crystal; space group; system; functional; remark; result
InGaZnO4; P2/m; Re on Ga's site, Ga and Zn ordered in rows, charge +3, spin 1/2, about Cs symmetry, nucleus: O with 1 Re at 1.79 Å, 1 Ga at 2.07 Å and 1 Zn at 2.22 Å, 1.79 Å from the atom with the most spin, mean of 2 alike; DD-PBE0 on HSE06 geometries; -; "isotropic ¹⁷O hyperfine coupling a -2.00 MHz; axial ¹⁷O hyperfine coupling b (A∥ = a + 2b) -6.19 MHz; quadrupole coupling eQVzz/h of ¹⁷O 3.34 MHz; net spin on the atom (in its Voronoi cell) 0.027 electrons"
the aqueous conversion of [Ti(C6H5O3)(OH)3(H2O)] (distorted octahedral, singlet, ligand bound by 1 carbonyl O and 1 phenolic O) to [Ti(C6H5O3)(OH)3] (trigonal bipyramidal, singlet, ligand bound by 1 carbonyl O and 1 phenolic O); -; "balanced by liquid water; ligand, in any protonation state: maltolate"; PBE0-D3(BJ)/SMD//B3LYP-D4 with no outer waters; not checked against measurements; standard Gibbs energy change at 25 °C -5.4 kJ/mol
bare (0001) face of ruthenium; -; acetic acid adsorbed, 1.01 nm² supercell; RPBE//r2SCAN+rVV10; not checked against measurements; molecular adsorption energy (negative if bound) -0.20 eV
aqueous equilibrium [MoOF2(OH)2]⁻ + HF ⇌ [MoOF3(OH)(H2O)]⁻; -; -; ωB97M-V/SMD//B3LYP-D4 with no outer waters; not checked against measurements, and ωB97M-V/SMD's mean absolute error on binding constants is 8.1 log units; "log10 of the equilibrium constant at 25 °C 6.2; standard Gibbs energy of reaction at 25 °C -35.2 kJ/mol"
N_O in amorphous In-Ga oxide (In:Ga = 1:2); -; O site, originally CN = 3 with r(O–Ga) = 1.86, 1.87, 2.06 Å; DD-PBE0; "a learned potential made the glass; not checked against measurements, and a related check on crystals missed; one site in one model"; "transition level below conduction band (+1/-1) 1.53 eV; transition level above valence band (+1/-1) 2.38 eV"
hydroxylated monoclinic HfO2(-111), with 2.3 terminal OH and 2.3 bridging OH per nm²; -; C atom (bonded to H and 3 F) of intact adsorbed CHF3, coverage 0.76 per nm²; r2SCAN ΔSCF on r2SCAN+rVV10 geometries; not checked against measurements; initial-state part of the C 1s shift (relative to C bonded to H and 3 F in gaseous CHF3) 0.12 eV
an isolated pair of neutral N and Au atoms; -; lowest electronic state found, head-on collision, by centre-of-mass energy; scalar-relativistic CCSD(T); not checked against measurements; "distance of closest approach (at 1000 eV) 0.4752 Å; distance of closest approach (at 3000 eV) 0.3187 Å"
acetic acid adsorbed on bare Si(100), with buckled dimers (p(2×2)); -; coverage 0.85 per nm², intact; HSE06-D3//r2SCAN+rVV10; the same calculation in r2SCAN+rVV10 missed its lab check; adsorption energy (negative if bound) -1.49 eV
gaseous SiHEt; -; name: ethylhydridosilicon; ωB97M-V//ωB97X-D3(BJ); not checked against measurements; "vertical ionization energy 8.47 eV; adiabatic ionization energy 8.06 eV; anion vertical detachment energy 0.72 eV"
2H-WSe2; P63/mmc; Bi on W's site, with the pure elements as reservoirs; r2SCAN+rVV10 with HSE06 band edges; "a lower state may be missing; not checked against measurements"; "formation energy with Fermi level in mid gap 4.78 eV; most stable charge with Fermi level in mid gap -1 e"
SiO₂/Si(001) (model 4); -; "Si atom (bonded to 5 O at 1.66 to 1.81 Å; 1.8 Å from the defect's centre; 3.9 Å into the amorphous SiO2 from the interface) at an O dangling bond (backed by one Si) (charge -1; 3.1 Å into the amorphous SiO2 from the interface) in a stack"; PBEsol ΔSCF on HSE06 geometries; "atoms' shifts narrowly missed their lab check; one small model of the interface; the frozen core made Si's shifts 12% too large in test molecules"; "core-level Si 2p binding-energy shift (relative to the same atom without the defect) -0.99 eV; initial-state part of the Si 2p shift (relative to the same atom without the defect) -0.85 eV; final-state (screening) part of the Si 2p shift (relative to the same atom without the defect) -0.14 eV"
amorphous InGaZnO_x (In/Ga/Zn molar ratio 4/1/1); -; nearest metal to an H on metal at an O vacancy holding one H (charge +1); HSE06 on r2SCAN geometries; "such values missed their lab check, which had only other elements; a learned potential made the glass; some sites include a lasting rearrangement of the glass"; "size of the quadrupole coupling C_Q of ¹¹⁵In (mean over 8 sites where that is In) 250 MHz; size of the quadrupole coupling C_Q of ¹¹⁵In (lowest of 8 sites where that is In) 70 MHz; size of the quadrupole coupling C_Q of ¹¹⁵In (highest of 8 sites where that is In) 404 MHz; scatter (1σ) of the size of the quadrupole coupling C_Q of ¹¹⁵In (over 8 sites where that is In) 113 MHz; size of the quadrupole coupling C_Q of ¹¹⁵In (mean over the 5 sites where it's bonded to 4 O and 1 H) 301 MHz; size of the quadrupole coupling C_Q of ¹¹⁵In (mean over the 3 sites where it's bonded to 5 O and 1 H) 164 MHz"
Cu(111) (clean surface); -; ordered monolayer of the thiol C12H26S (R-SH → RS* + ½ H2, R = dodecyl), packing density 5.21 molecules/nm², 2 per supercell; BEEF-vdW on rev-vdW-DF2 geometries; "this kind of calculation missed its lab check; without the metal adatoms that real thiolates bind; such changes were mostly too negative"; change in work function on coating -1.27 eV
gas-phase oxidative addition of CH₃CH₂I to RhCl(PF₃) to form Rh(C₂H₅)ClI(PF₃); -; -; PBE0-D3(BJ)//ωB97X-D3(BJ); "the same calculation in ωB97M-V missed its lab check on activation energies; backside and radical paths weren't searched"; activation enthalpy at 298 K (from separated reactants, triplet path) 1.3 kJ/mol
wurtzite AlN co-doped with Mg (25% of cation sites) and Ta (12.5% of cation sites); -; (0001) film, biaxial strain ε = +1%, one quasi-random cation arrangement in an Al₃₀Mg₁₂Ta₆N₄₈ cell; r²SCAN; not checked against measurements; "static permittivity perpendicular to c (at fixed strain) 9.05; static permittivity along c (at fixed strain) 11.62"
bare Mo(110); -; ordered monolayer of the thiol C4H10S (R-SH → RS* + ½ H2, R = butyl), 4.09 molecules per nm², 2 per cell; optB88-vdW on rev-vdW-DF2 geometries; "this kind of calculation missed its lab check; such changes were mostly too negative; noisy by about 0.05 eV"; change in work function on coating -1.90 eV
the gas-phase ligand exchange MoO2I2 + Zn(C2H5)2 → MoO2(C2H5)I + Zn(C2H5)I; -; -; transition-state theory with Eckart tunneling on PW6B95-D3(BJ)//ωB97X-D3(BJ); not checked against measurements; "log10 of the rate constant in cm³ molecule⁻¹ s⁻¹ (100 °C, high-pressure limit) -15.9; log10 of the rate constant in cm³ molecule⁻¹ s⁻¹ (200 °C, high-pressure limit) -16.0; log10 of the rate constant in cm³ molecule⁻¹ s⁻¹ (300 °C, high-pressure limit) -16.0; log10 of the rate constant in cm³ molecule⁻¹ s⁻¹ (400 °C, high-pressure limit) -16.0"
β-Si3N4; P63/m; Y on Si's site, charge +1, spin 1, about Cs symmetry, nucleus: Y with 7 N at 2.20 to 2.91 Å, part of the defect, 4.05 Å from the atom with the most spin; PBEsol on HSE06 geometries; the isotropic part lacks core polarization; "isotropic ⁸⁹Y hyperfine coupling a 0.42 MHz; axial ⁸⁹Y hyperfine coupling b (A∥ = a + 2b) -0.09 MHz"
OH-terminated amorphous Al₂O₃ (7.2 OH nm⁻²); -; "reaction O-[C4H12NSi]* + MoCp2H2 → O-MoH(C5H5)2* + [C4H12NSi]H (MoCp2H2 = bis(cyclopentadienyl)dihydridomolybdenum) at a full inhibitor layer of bis(dimethylamino)dimethylsilane (bound by SiMe2(NMe2)2 + H* → SiC4H12N* + C2H7N; 1.8 per nm²), 1.11 nm² surface unit cell, gas-phase pressure of 10 Pa"; transition-state theory on HSE06-D3(BJ)//r2SCAN+rVV10; "not checked against measurements; from a constrained structure, not a true saddle; one patch of a glass that a learned potential made; the slab has a lower form; the true top may be higher; with estimated vibrations"; log10 of the rate constant of the reaction from the adsorbed state in s⁻¹ (250 °C) -15.7
Al5 cluster on Ta(110); -; adsorption only, no surface reaction; GGA-PBEsol; the same calculation in r2SCAN+rVV10 missed its lab check; energy of the heaped or upright form less the flat-lying form 0.48 eV
the reaction CH2NC* + O* → CHNC* + OH* on Ni(111); -; -; rev-vdW-DF2; not checked against measurements; reaction energy (each species adsorbed separately) 0.37 eV
gas-phase reaction Zn(NHtBu)2 → Zn(NH2)(NHtBu) + Me2C=CH2; -; -; ωB97M-V//PBE0-D3(BJ); not checked against measurements; "activation enthalpy at 298 K (one step) 271.2 kJ/mol; Gibbs energy of activation at 298 K and 1 bar (one step) 270 kJ/mol; Gibbs energy of activation at 500 K and 1 bar (one step) 269 kJ/mol; Gibbs energy of activation at 700 K and 1 bar (one step) 268 kJ/mol"
ligand exchange between [TeOF₃(OH)₂]⁻ and HF yielding [TeOF₄(OH)]⁻ and H₂O in aqueous solution; -; -; ωB97M-V/SMD//B3LYP-D4 with 12 explicit outer waters; not checked against measurements, and ωB97M-V/SMD's mean absolute error on binding constants is 1.8 log units; "log10 of the equilibrium constant at 25 °C -1.3; standard Gibbs energy of reaction at 25 °C 7.3 kJ/mol"
Hg₃Tl; No. 221; relaxed using the r2SCAN functional; r2SCAN + Boltzmann transport with a constant mean free path; not checked against measurements; "transverse orbital magnetoresistance Δρ/ρ (averaged over three axes, with field times mean free path at 100 T nm) 1.6 %; transverse orbital magnetoresistance Δρ/ρ (averaged over three axes, with field times mean free path at 1000 T nm) 28 %; longitudinal orbital magnetoresistance Δρ/ρ (averaged over three axes, with field times mean free path at 100 T nm) 1.2 %; longitudinal orbital magnetoresistance Δρ/ρ (averaged over three axes, with field times mean free path at 1000 T nm) 16 %"